Computed values

At the ωB97M-V//ωB97X-D3(BJ) level, RuCl2(CO)2 + CH4 → RuH(CH3)Cl2(CO)2 (gas phase, oxidative addition) (remark: this method missed its lab check on activation energies; a lower saddle may exist) shows a transition-state enthalpy at 298 K (relative to the separated reactants, singlet path, step 1 of 2) of 14.0 kJ/mol.
At the r²SCAN+rVV10 level, GaAs(110) (initially clean) + 4.4 HBr(ads) per nm² (in-plane supercell area: 1.35 nm2) (remark: this method missed its lab check on level shifts) shows a highest occupied level of the slab's upper half (relative to vacuum) of -6.12 eV and a lowest unoccupied level of the slab's upper half (relative to vacuum) of -4.53 eV.
At the G0W0@ωB97X-D3(BJ)//ωB97X-D3(BJ) level, gaseous Si(SiMe3)F3 (name: trifluoro(trimethylsilyl)silane) (remark: not checked against measurements) shows a binding energy of occupied level 14 (counted from the highest, with levels of like energy grouped) of 22.6 eV, a binding energy of occupied level 15 (counted from the highest, with levels of like energy grouped) of 23.5 eV, a binding energy of occupied level 16 (counted from the highest, with levels of like energy grouped) of 37.2 eV and a binding energy of occupied level 17 (counted from the highest, with levels of like energy grouped) of 37.9 eV.
At the LDA on PBEsol geometries level, carbon atoms inserted at random interstitial positions in CoSi [P2_13, no. 198] (c = 3.1/100 per lattice site, FM starting guess) (remark: the interstitials may not be on their most stable site) shows a density of states at the Fermi level of 0.28 states/(eV atom).
At the r²SCAN molecular dynamics level, the recoil ejection of HfCl4 from the surface of amorphous HfO2 with 6.7 OH per nm², then with OH replaced by Cl at 6.7 per nm² (outward-normal kick to the whole HfCl4 group incl. shared ligands, 2 Hf-O and 4 Cl-Hf bonds to the surface, Hf 2.37 Å below the highest atom, 1.19 nm² cell, 0 K) (remark: not checked against measurements; may be off, as the trajectory didn't conserve energy well; a learned potential made the glass; the threshold for a recoil of one of its atoms alone could be quite different) shows a threshold recoil energy of 11.4 eV and a ratio of the threshold recoil energy to the frozen-atom removal energy of 0.87.
According to G0W0@ωB97X-D3(BJ)//ωB97X-D3(BJ), gaseous GeH(GeH3) (name: (germyl)hydridogermanium) has a binding energy of occupied level 1 (counted from the highest, with levels of like energy grouped) of 8.8 eV, a binding energy of occupied level 2 (counted from the highest, with levels of like energy grouped) of 10.6 eV, a binding energy of occupied level 3 (counted from the highest, with levels of like energy grouped) of 12.1 eV, a binding energy of occupied level 4 (counted from the highest, with levels of like energy grouped) of 16.3 eV and a binding energy of occupied level 5 (counted from the highest, with levels of like energy grouped) of 18.5 eV.
At the transition-state theory on r²SCAN+rVV10 level, a Hf adatom on bare NiAl(110) (remark: this method missed its lab check on barriers) shows a rate per path of hopping in the second easiest direction (25 °C) of 0.00098 s⁻¹, a rate per path of hopping in the second easiest direction (100 °C) of 1.2 s⁻¹, a rate per path of hopping in the second easiest direction (250 °C) of 4000 s⁻¹ and a rate per path of hopping in the second easiest direction (400 °C) of 360000 s⁻¹.
According to r²SCAN, La diffusion via vacancies in MoSi2 [I4/mmm, no. 139] (substituting for Si, as a complex with a vacant Si site) (remark: this method missed its lab check; may not be converged with the cell's size) has an activation energy of diffusion at a fixed vacancy concentration of -0.51 eV.
At the HSE06 ΔSCF on r²SCAN+rVV10 geometries level, a C atom (in C4H10Al; bonded to 3 H and C; 2.2 Å above the adsorbate-free surface's top heavy atom) of reacted AlEt3 (split into C4H10Al (on Ga and O) and C2H5 (on Ga)) on bare (010) face of beta-Ga2O3 (adsorbate coverage of 0.73 per nm²) (remark: its lab check passed, but had no case like this; the surface is metastable, as it has a lower form; other products may be lower) shows a core-level C 1s binding energy (from the vacuum level of the adsorbate-free surface, calibrated to one measured line) of 290.76 eV.
According to HSE, adsorbed N atom (N_ad) on free-standing monolayer 1T-SnSe2 (remark: the same atoms are lower as another defect; such sites, shapes and spins missed their lab check) has a Bader charge of the N atom (charge +1) of -1.19 e, a net spin moment (charge 0) of 1 μB, a distance from the N atom to its nearest neighbour, Se (charge 0) of 1.74 Å, a height of the N atom above the sheet's outer atomic plane (charge 0) of 0.36 Å, a Bader charge of the N atom (charge 0) of -0.99 e and a net spin moment (charge -1) of 0.0 μB.
At the rev-vdW-DF2 level, HI/Rh(111) with 1.9 acac nm⁻² preadsorbed (1.57 nm² cell, acac: acetylacetonate) (remark: this method missed its lab check on clean surfaces; an adsorbed state may be short-lived; the clean surface's cell may differ in width) shows a change in adsorption energy from the clean surface (positive if weaker) of 0.08 eV.
According to DD-r²SCAN, a Be_In-V_P pair in InP (most favourable atomic arrangement for each defect charge) has a relaxation volume (charge 0) of -28.8 Å³, a slope of the formation energy with tensile biaxial strain in the (001) plane (charge 0, minimum over orientations) of 95 meV/%, a slope of the formation energy with tensile biaxial strain in the (001) plane (charge 0, maximum over orientations) of 158 meV/%, a slope of the formation energy with tensile strain under uniaxial stress along [110] (charge 0, minimum over orientations) of 19 meV/% and a slope of the formation energy with tensile strain under uniaxial stress along [110] (charge 0, maximum over orientations) of 138 meV/%.
According to r²SCAN+rVV10//rev-vdW-DF2, HN(CH3)2 on the Al/Cu-terminated η2-CuAl(001) surface, with a the longest and b the shortest cell axis (remark: the same calculation in rev-vdW-DF2 missed its lab check) has an adsorption energy (negative if bound) of -1.52 eV and a formation energy (against CH4(g), NH3(g) and H2(g)) of 0.59 eV.
At the LC-ωPBE-D3(BJ)/SMD//B3LYP-D4 level, the reaction of the HF2⁻ anion with SiH2(OH)–SnH3 (model compound for SiGeSn) that cleaves the Si–Sn linkage in water (explicit solvation by 3 further H2O, 1 mol dm⁻³ etchant, by an associative mechanism) (remark: this method missed its lab check) shows a Gibbs energy of the reactant complex relative to the separated reactants (25 °C) of 21.2 kJ/mol, a Gibbs energy of the first intermediate relative to the separated reactants (adduct, 25 °C) of 32.0 kJ/mol, a Gibbs energy of the second intermediate relative to the separated reactants (with the bond broken and a new group on the center, 25 °C) of 19.5 kJ/mol, a Gibbs energy of the third transition state relative to the separated reactants (Si-F forms and H transfer, 25 °C) of 39.6 kJ/mol, a Gibbs energy of the third intermediate relative to the separated reactants (with the bond broken and a new group on the center, 25 °C) of 18.8 kJ/mol and a Gibbs energy of the fourth intermediate relative to the separated reactants (with the bond broken and a new group on the center, 25 °C) of 8.7 kJ/mol.
At the HSE06 on r²SCAN geometries level, an O atom (bonded to 1 In and 3 Zn at 1.90 to 2.20 Å) in amorphous In-Zn oxide (In:Zn = 1:2) (defect-free, quenched sample 5) (remark: such values missed their lab check; a learned potential made the glass; the sign means little, as η is near 1) shows a quadrupole coupling C_Q of ¹⁷O of -2.01 MHz.
According to HSE06-D3(BJ)//r²SCAN+rVV10, the reaction O-Si(SiCl3)Cl2* + tBuOH → O-Si(SiCl3)Cl(OtBu)* + HCl (co-reactant's ligand exchange; following O-H* + Si2Cl6 → O-Si(SiCl3)Cl2* + HCl; the grafted Si is bonded to one O of the surface; SiCl3 = trichlorosilyl) on α-cristobalite SiO2(101) with 4.9 single silanols per nm² (1.63 nm² cell) (remark: not checked against measurements) has an adsorption energy before reaction (negative if bound) of -0.86 eV, a reaction energy (from the separated reactants to the separated products) of -0.28 eV, a reaction energy (from the separated reactants to the adsorbed products, before desorption) of -0.78 eV and a desorption energy of the gaseous product of 0.50 eV.
According to RPBE ΔSCF on r²SCAN+rVV10 geometries, an F atom (in C4F4; bonded to C, and to Mo of the surface; one of 2 alike) of reacted hexafluorobutadiene (split into C4F4 (on Mo) and 2 × F (on Mo)) on adsorbate-free Mo (110) facet (adsorbate coverage of 0.89 per nm²) (remark: not checked against measurements; other products may be lower) has a core-level F 1s binding-energy shift (relative to F bonded to C in gaseous C4F6, F-C 1.31 Å, after adding the adsorbate-free surface's work function) of -4.92 eV.
At the LAK ΔSCF on r²SCAN geometries level, an O atom (bonded to 2 Si at 1.62 Å with an angle of 126°; 3.4 Å from the defect's centre; 4.2 Å into the amorphous SiO2 from the electrode's outer plane) at interstitial F (1.7 Å into the amorphous SiO2 from the electrode's outer plane) in a stack of amorphous SiO2 between Mo(110) electrodes with 1.8 more O per nm² (remark: atoms' shifts narrowly missed their lab check; one small model of the interface; the stack has a lower, rebuilt form; the oxide's binding energies are probably too high) shows a core-level O 1s binding energy (from the Fermi level, calibrated to one measured line) of 532.48 eV.
According to BEEF-vdW on rev-vdW-DF2 geometries, an ordered monolayer of the phosphonic acid C8H19O3P (R-PO(OH)2 → RPO3H* + H*, R = octyl, H* on a surface anion) on clean rutile SnO2 (110) surface (surface density 2.33 molecules per nm², 1 in each cell) (remark: this kind of calculation missed its lab check; sensitive to the slab's thickness; such changes were mostly too negative; protons moved, so the layer isn't quite the equation's product) has a change in work function on coating (the step in the vacuum level, with no band bending) of -1.16 eV.
According to HSE, Re on Ti's site in rutile TiO2 [P42/mnm] (net spin 2 μB at charge +1 and 3 μB at charge 0, in a metastable form at charge +1) (remark: depends on the cell's size; the host also self-traps holes; such energies were too low in their lab check) has a vertical emission energy if radiative (hole capture at charge 0) of 1.48 eV and a vertical photoionization energy (hole release from charge +1) of 3.14 eV.
At the r²SCAN level, an O atom (bonded to 1 Ga and 3 Zn; 3.94 Å from the defect) at interstitial H (charge -1; as a hydroxyl; nearest metals Zn at 2.3 Å, Zn at 2.3 Å, Ga at 2.4 Å, Zn at 2.4 Å and Zn at 2.6 Å) in gallium zinc oxide (amorphous, 1 Ga per 5 Zn) (remark: not checked against measurements; a learned potential made the glass; it may ionize in a larger cell; metals trap two of the electrons, and in HSE06 such forms are almost never as stable as charge +1; without the cell's charged background, about 0.2 eV higher per unit of positive charge; with the core hole its sign may differ) shows an initial-state O 1s binding-energy shift (relative to its element's mean in the defect-free film) of -0.16 eV and an initial-state O 1s binding-energy shift (relative to the same atom without the defect) of -0.02 eV.
At the ωB97X-D3(BJ) level, the transition state of the gas-phase protolysis Ru(Me-amd)2(CO)2 + CH3CH(CH3)OH → Ru(CH3CH(CH3)O)(Me-amd)(CO)2 + HMe-amd (singlet path; HMe-amd: N,N'-dimethylacetamidine, Me-amd: N,N'-dimethylacetamidinate) shows a H-N distance (forming bond) of 1.67 Å and a H-N Mayer bond order (forming bond) of 0.07.
At the r²SCAN ΔSCF on HSE06 geometries level, an Al atom (bonded to 5 O at 1.80 to 2.00 Å; 2.6 Å from the defect's centre; 3.3 Å into the amorphous Al2O3 from the interface) at an O vacancy (charge +2; 3.1 Å into the amorphous Al2O3 from the interface) in a stack of amorphous HfO2 on amorphous Al2O3 (remark: atoms' shifts narrowly missed their lab check; one small model of the interface; atoms move off their sites; the defect has rebonded away from its first site; the frozen core made Al's shifts 12% off in test molecules) shows a core-level Al 2p binding-energy shift (relative to the mean line inside the amorphous Al2O3 without the defect) of 1.16 eV.
At the HSE06 on r²SCAN geometries level, an O atom (bonded to 4 In; 3.19 Å from the defect) at an O vacancy with one H 3.7 Å away (charge -1; as H on metal; the missing O was bonded to 3 In; the metals nearest to the vacant site are In at 1.9 Å, In at 2.0 Å, In at 2.4 Å, In at 2.7 Å and Zn at 4.0 Å) in indium zinc oxide (amorphous, 5 In per 1 Zn) (remark: such values missed their lab check; a learned potential made the glass; the structure isn't a minimum in HSE06; it may ionize in a larger cell; metals trap two of the electrons, and in HSE06 such forms are almost never as stable as charge +1; the sign means little, as η is near 1) shows a quadrupole coupling C_Q of ¹⁷O of -2.31 MHz.